DFT results

Crystal & Symmetry & Functional & Result \\
\hline
tantalum molybdenum sulfide (Ta$_{3}$MoS$_{8}$) & Cm, #8 & r²SCAN+rVV10 & electrons per atom (filled shells, Ta 5d) 3.8; electrons per atom (filled shells, Mo 4d) 5.1; band centre from the Fermi level (filled shells, Mo 4d) -2.89 eV; electrons per atom (filled shells, S 3p) 4.4; band centre from the Fermi level (filled shells, S 3p) -3.20 eV \\
K$_{3}$InC$_{12}$O$_{12}$F$_{18}$ & P$\bar{3}$, #147 & r²SCAN & electrons per atom (filled shells, C 2p) 1.5; band centre from the valence band top (filled shells, C 2p) -6.58 eV; electrons per atom (filled shells, O 2p) 4.7; band centre from the valence band top (filled shells, O 2p) -2.55 eV; electrons per atom (filled shells, F 2p) 5.1; band centre from the valence band top (filled shells, F 2p) -5.18 eV \\
CaZnAsCl & R$\bar{3}$m, #166 & r²SCAN+rVV10 & electrons per atom (filled shells, Zn 3d) 10; band centre from the valence band top (filled shells, Zn 3d) -7.19 eV; electrons per atom (filled shells, As 4s) 1.8; band centre from the valence band top (filled shells, As 4s) -10.87 eV; electrons per atom (filled shells, As 4p) 4.8; band centre from the valence band top (filled shells, As 4p) -2.57 eV \\
hafnium nickel palladium arsenide (Hf$_{3}$Ni$_{2}$Pd$_{2}$As$_{4}$) & Pm, #6 & r²SCAN & electrons per atom (filled shells, Hf 5d) 3.1; band centre from the Fermi level (filled shells, Hf 5d) -3.38 eV; electrons per atom (filled shells, Ni 3d) 8.9; band centre from the Fermi level (filled shells, Ni 3d) -2.41 eV; electrons per atom (filled shells, Pd 4d) 9.2; band centre from the Fermi level (filled shells, Pd 4d) -3.79 eV \\
barium gallium germanide (Ba$_{3}$Ga$_{3}$Ge$_{2}$) & Cmcm, #63 & r²SCAN & electrons per atom (filled shells, Ge 4s) 1.4; band centre from the Fermi level (filled shells, Ge 4s) -8.49 eV; electrons per atom (filled shells, Ge 4p) 3.4; band centre from the Fermi level (filled shells, Ge 4p) -2.41 eV \\
AgSn2(PO4)3 & R-3c & r²SCAN & electrons per atom (filled shells, Ag 4d) 10; band centre from the valence band top (filled shells, Ag 4d) -0.79 eV; electrons per atom (filled shells, Sn 5s) 0.6; band centre from the valence band top (filled shells, Sn 5s) -9.46 eV; electrons per atom (filled shells, Sn 5p) 0.9; band centre from the valence band top (filled shells, Sn 5p) -6.78 eV \\
lanthanum rhodium tin phosphide (LaRh$_{5}$SnP$_{2}$) & P4/mmm, #123 & r²SCAN & electrons per atom (filled shells, Sn 5s) 1.3; band centre from the Fermi level (filled shells, Sn 5s) -8.43 eV; electrons per atom (filled shells, Sn 5p) 2.6; band centre from the Fermi level (filled shells, Sn 5p) -3.66 eV; electrons per atom (filled shells, P 3p) 3.4; band centre from the Fermi level (filled shells, P 3p) -4.98 eV \\
Rh2SbTe2 & P63/mmc & r²SCAN+rVV10 & electrons per atom (filled shells, Te 5s) 1.8; band centre from the Fermi level (filled shells, Te 5s) -11.69 eV; electrons per atom (filled shells, Te 5p) 4.0; band centre from the Fermi level (filled shells, Te 5p) -3.45 eV \\
cobalt silicide (Co$_{5}$Si$_{3}$) & P6$_{3}$/mcm, #193 & r²SCAN & electrons per atom (filled shells, Co 3d) 8.0; band centre from the Fermi level (filled shells, Co 3d) -2.59 eV; electrons per atom (filled shells, Si 3p) 3.0; band centre from the Fermi level (filled shells, Si 3p) -5.20 eV \\
RbCuS & Pnma & r²SCAN+rVV10 & electrons per atom (filled shells, Rb 4p) 6.0; band centre from the valence band top (filled shells, Rb 4p) -11.14 eV; electrons per atom (filled shells, Cu 3d) 9.7; band centre from the valence band top (filled shells, Cu 3d) -1.83 eV; electrons per atom (filled shells, S 3p) 5.2; band centre from the valence band top (filled shells, S 3p) -2.69 eV \\
Ac-Pd-Al compound AcPd$_{2}$Al$_{3}$ & P6/mmm, #191 & r²SCAN & electrons per atom (filled shells, Al 3p) 2.2; band centre from the Fermi level (filled shells, Al 3p) -3.08 eV \\
lanthanum gold arsenide (LaAuAs) & P6$_{3}$/mmc, #194 & r²SCAN & electrons per atom (filled shells, As 4s) 1.6; band centre from the Fermi level (filled shells, As 4s) -11.44 eV; electrons per atom (filled shells, As 4p) 3.8; band centre from the Fermi level (filled shells, As 4p) -3.30 eV \\
RbCdMnCl5 & C2/c & r²SCAN+U+rVV10 & electrons per atom (filled shells, Cl 3p) 5.7; band centre from the valence band top (filled shells, Cl 3p) -1.74 eV \\
V-Co-Zn compound VCo$_{2}$Zn & Fm$\bar{3}$m, #225 & r²SCAN & electrons per atom (filled shells, V 3d) 4.1; band centre from the Fermi level (filled shells, V 3d) -2.48 eV; electrons per atom (filled shells, Co 3d) 7.9; band centre from the Fermi level (filled shells, Co 3d) -2.57 eV; electrons per atom (filled shells, Zn 3d) 9.9; band centre from the Fermi level (filled shells, Zn 3d) -7.49 eV \\
C$_{5}$H$_{6}$N$_{3}$Br & P$\bar{1}$, #2 & r²SCAN+rVV10 & electrons per atom (filled shells, C 2p) 2.5; band centre from the valence band top (filled shells, C 2p) -5.62 eV; electrons per atom (filled shells, H 1s) 0.6; band centre from the valence band top (filled shells, H 1s) -5.91 eV; electrons per atom (filled shells, N 2p) 3.5; band centre from the valence band top (filled shells, N 2p) -4.23 eV \\
Mo-Zn compound MoZn$_{3}$ & Cmmm, #65 & r²SCAN & electrons per atom (filled shells, Mo 4d) 6.0; band centre from the Fermi level (filled shells, Mo 4d) -1.98 eV; electrons per atom (filled shells, Zn 3d) 10; band centre from the Fermi level (filled shells, Zn 3d) -7.44 eV \\
hafnium palladium antimonide (Hf$_{3}$PdSb$_{7}$) & Pnma, #62 & r²SCAN & electrons per atom (filled shells, Hf 5d) 3.2; band centre from the Fermi level (filled shells, Hf 5d) -2.64 eV; electrons per atom (filled shells, Pd 4d) 9.3; band centre from the Fermi level (filled shells, Pd 4d) -3.86 eV; electrons per atom (filled shells, Sb 5s) 1.6; band centre from the Fermi level (filled shells, Sb 5s) -9.59 eV \\
Cs$_{10}$Po$_{4}$Se & I4/m, #87 & r²SCAN+rVV10 & electrons per atom (filled shells, Cs 5p) 6.0; band centre from the valence band top (filled shells, Cs 5p) -8.67 eV; electrons per atom (filled shells, Po 6p) 5.3; band centre from the valence band top (filled shells, Po 6p) -0.27 eV; electrons per atom (filled shells, Se 4p) 5.4; band centre from the valence band top (filled shells, Se 4p) -0.40 eV \\
SnGe$_{2}$Te$_{3}$ & Immm, #71 & r²SCAN+rVV10 & electrons per atom (filled shells, Te 5s) 1.8; band centre from the Fermi level (filled shells, Te 5s) -11.81 eV; electrons per atom (filled shells, Te 5p) 4.2; band centre from the Fermi level (filled shells, Te 5p) -3.40 eV \\
K$_{2}$CaZr(C$_{2}$O$_{4}$)$_{4}$·8H$_{2}$O & I$\bar{4}$, #82 & r²SCAN+rVV10 & electrons per atom (filled shells, K 3p) 6.0; band centre from the valence band top (filled shells, K 3p) -10.18 eV; electrons per atom (filled shells, Zr 4d) 1.7; band centre from the valence band top (filled shells, Zr 4d) -4.21 eV; electrons per atom (filled shells, H 1s) 0.4; band centre from the valence band top (filled shells, H 1s) -6.07 eV \\
V-Mo-Cr compound VMo$_{2}$Cr$_{6}$ & C2/m, #12 & r²SCAN & electrons per atom (filled shells, V 3d) 3.9; band centre from the Fermi level (filled shells, V 3d) -1.60 eV; electrons per atom (filled shells, Mo 4d) 5.4; band centre from the Fermi level (filled shells, Mo 4d) -2.44 eV; electrons per atom (filled shells, Cr 3d) 5.0; band centre from the Fermi level (filled shells, Cr 3d) -2.12 eV \\
Y-Cu-Ag-Ga compound Y$_{2}$Cu$_{3}$AgGa$_{4}$ & P$\bar{4}$m2, #115 & r²SCAN & electrons per atom (filled shells, Ga 4s) 1.2; band centre from the Fermi level (filled shells, Ga 4s) -6.68 eV; electrons per atom (filled shells, Ga 4p) 2.6; band centre from the Fermi level (filled shells, Ga 4p) -2.81 eV \\
Na$_{2}$Y$_{3}$(TeO$_{3}$)$_{4}$Cl$_{3}$ & C2/c, #15 & r²SCAN & electrons per atom (filled shells, Cl 3p) 5.7; band centre from the valence band top (filled shells, Cl 3p) -1.18 eV; electrons per atom (filled shells, O 2p) 5.0; band centre from the valence band top (filled shells, O 2p) -2.39 eV \\
C$_{16}$H$_{22}$CdN$_{4}$O$_{8}$ & P$\bar{1}$, #2 & r²SCAN+rVV10 & electrons per atom (filled shells, C 2p) 2.7; band centre from the valence band top (filled shells, C 2p) -5.09 eV; electrons per atom (filled shells, O 2p) 4.9; band centre from the valence band top (filled shells, O 2p) -3.24 eV \\
C$_{17}$H$_{18}$N$_{2}$S$_{2}$ & P$\bar{1}$, #2 & r²SCAN+rVV10 & electrons per atom (filled shells, C 2p) 2.9; band centre from the valence band top (filled shells, C 2p) -4.82 eV; electrons per atom (filled shells, H 1s) 0.7; band centre from the valence band top (filled shells, H 1s) -5.52 eV; electrons per atom (filled shells, N 2p) 3.5; band centre from the valence band top (filled shells, N 2p) -4.60 eV \\
Sb$_{2}$Se$_{3}$ & C2/m, #12 & r²SCAN+rVV10 & electrons per atom (filled shells, Sb 5s) 1.9; band centre from the valence band top (filled shells, Sb 5s) -8.56 eV; electrons per atom (filled shells, Sb 5p) 2.5; electrons per atom (filled shells, Se 4p) 4.4; band centre from the valence band top (filled shells, Se 4p) -2.81 eV \\
neodymium europium copper sulfide (NdEuCuS$_{3}$) & Pnma, #62 & r²SCAN & electrons per atom (filled shells, Nd 5d) 1.9; electrons per atom (filled shells, Eu 5d) 1.5; electrons per atom (filled shells, Eu 4f) 6.9; band centre from the valence band top (filled shells, Eu 4f) -0.09 eV; electrons per atom (filled shells, Cu 3d) 9.7; band centre from the valence band top (filled shells, Cu 3d) -3.12 eV \\
Ni-Au-Ga compound Ni$_{2}$AuGa & P4/mmm, #123 & r²SCAN & electrons per atom (filled shells, Ga 4p) 2.4; band centre from the Fermi level (filled shells, Ga 4p) -4.41 eV \\
potassium yttrium actinium selenide (K$_{3}$Y$_{2}$AcSe$_{6}$) & C2/m, #12 & r²SCAN+rVV10 & electrons per atom (filled shells, Se 4p) 4.9; band centre from the valence band top (filled shells, Se 4p) -1.30 eV \\
Tl3Th2PuTe6 & C2/m & r²SCAN+rVV10 & electrons per atom (filled shells, Pu 6d) 1.9; electrons per atom (filled shells, Pu 5f) 5.7; band centre from the Fermi level (filled shells, Pu 5f) -0.76 eV; electrons per atom (filled shells, Te 5s) 1.6; band centre from the Fermi level (filled shells, Te 5s) -11.94 eV; electrons per atom (filled shells, Te 5p) 4.3 \\
protactinium titanium oxide (PaTi$_{2}$O$_{6}$) & P$\bar{3}$1m, #162 & r²SCAN & electrons per atom (filled shells, O 2p) 4.8; band centre from the valence band top (filled shells, O 2p) -5.18 eV \\
Sr-Ca-Au compound SrCa$_{3}$Au$_{2}$ & Pmc2$_{1}$, #26 & r²SCAN & electrons per atom (filled shells, Au 5d) 9.9; band centre from the Fermi level (filled shells, Au 5d) -4.76 eV \\